Computed values

O on N's site next to a vacancy of B in h-BN (P63/mmc) (at the measured lattice, charge -1, C2v symmetry) was studied in DFT (r2SCAN), where its mean distance from O to 2 B neighbours (for the defect's O) equals 1.369 Å and its net spin moment equals 1 μB.